Simulation summary

According to r2SCAN, Ba3LaRhO6 (R-3c) has an averaged Ba self-IFC of 103 N/m, an averaged La self-IFC of 229 N/m, an averaged Rh self-IFC of 390 N/m and an averaged O self-IFC of 122 N/m.
At the r2SCAN level, strontium fluorapatite (Sr₅P₃O₁₂F) shows an averaged Sr self-IFC of 122 N/m, an averaged P self-IFC of 1019 N/m, an averaged O self-IFC of 317 N/m and an averaged F self-IFC of 72 N/m.
At the r2SCAN level, Sc₂Ag₃YSe₆ (No. 12) shows an averaged Ag self-IFC of 18 N/m, an averaged Y self-IFC of 107 N/m, an averaged Sc self-IFC of 90 N/m and an averaged Se self-IFC of 86 N/m.
At the r2SCAN level, Pt₂SeS (No. 115) shows an averaged Pt self-IFC of 231 N/m, an averaged Se self-IFC of 261 N/m and an averaged S self-IFC of 243 N/m.
According to r2SCAN, MgCd4O5 (I-4) has an averaged Mg self-IFC of 202 N/m, an averaged Cd self-IFC of 146 N/m and an averaged O self-IFC of 166 N/m.
At the r2SCAN+rVV10 level, BaCu2Te2 (Pnma) shows an averaged Ba self-IFC of 63 N/m, an averaged Cu self-IFC of 47 N/m and an averaged Te self-IFC of 106 N/m.
According to r2SCAN+rVV10, HfS₂ (No. 166) has an averaged Hf self-IFC of 189 N/m and an averaged S self-IFC of 139 N/m.
According to r2SCAN, Na2ZnSiO4 (Pna21) has an averaged Na self-IFC of 66 N/m, an averaged Zn self-IFC of 194 N/m, an averaged Si self-IFC of 722 N/m and an averaged O self-IFC of 279 N/m.
At the r2SCAN level, ZrMg₆S₈ (No. 225) shows an averaged Mg self-IFC of 72 N/m, an averaged Zr self-IFC of 180 N/m and an averaged S self-IFC of 112 N/m.
According to r2SCAN, Na14Cd2O9 (P-3) has an averaged Na self-IFC of 65 N/m, an averaged Cd self-IFC of 161 N/m and an averaged O self-IFC of 106 N/m.
At the r2SCAN+U level, VTa₂O₆ (No. 12) shows an averaged Ta self-IFC of 633 N/m, an averaged V self-IFC of 142 N/m and an averaged O self-IFC of 252 N/m.
According to r2SCAN+rVV10, NaB₃H₈ (No. 31) has an averaged Na self-IFC of 24 N/m, an averaged B self-IFC of 465 N/m and an averaged H self-IFC of 147 N/m.
At the r2SCAN level, Li₂GeO₃ (No. 36) shows an averaged Li self-IFC of 77 N/m, an averaged Ge self-IFC of 596 N/m and an averaged O self-IFC of 256 N/m.
According to r2SCAN, pseudolyonsite (V₂Cu₃O₈) has an averaged Cu self-IFC of 208 N/m, an averaged V self-IFC of 712 N/m and an averaged O self-IFC of 237 N/m.
At the r2SCAN+U level, Fe₂CaO₄ (No. 63) shows an averaged Ca self-IFC of 159 N/m, an averaged Fe self-IFC of 225 N/m and an averaged O self-IFC of 173 N/m.
At the r2SCAN+rVV10 level, Bi₂OS₂ (No. 129) shows an averaged Bi self-IFC of 120 N/m, an averaged O self-IFC of 127 N/m and an averaged S self-IFC of 77 N/m.
According to r2SCAN+rVV10, MnAg₂P₂S₆ (No. 15) has an averaged Ag self-IFC of 61 N/m, an averaged Mn self-IFC of 74 N/m, an averaged P self-IFC of 356 N/m and an averaged S self-IFC of 155 N/m.
At the r2SCAN level, CoRu3 (P-6m2) shows an averaged Co self-IFC of 120 N/m and an averaged Ru self-IFC of 249 N/m.
At the r2SCAN+rVV10 level, half-Heusler BiPtCe shows an averaged Ce self-IFC of 134 N/m, an averaged Pt self-IFC of 71 N/m and an averaged Bi self-IFC of 112 N/m.
At the r2SCAN level, GaNdBaO₄ (No. 19) shows an averaged Ba self-IFC of 109 N/m, an averaged Nd self-IFC of 204 N/m, an averaged Ga self-IFC of 372 N/m and an averaged O self-IFC of 168 N/m.
At the r2SCAN+rVV10 level, ikunolite (Bi₄S₃) shows an averaged Bi self-IFC of 89 N/m and an averaged S self-IFC of 63 N/m.
According to r2SCAN+U, MnBaF₅ (No. 19) has an averaged Ba self-IFC of 84 N/m, an averaged Mn self-IFC of 430 N/m and an averaged F self-IFC of 109 N/m.
At the r2SCAN level, PrB2O4Cl (P-1) shows an averaged Pr self-IFC of 168 N/m, an averaged B self-IFC of 654 N/m, an averaged O self-IFC of 411 N/m and an averaged Cl self-IFC of 60 N/m.
At the r2SCAN level, Nd₂O₂Te (No. 139) shows an averaged Nd self-IFC of 195 N/m, an averaged O self-IFC of 165 N/m and an averaged Te self-IFC of 57 N/m.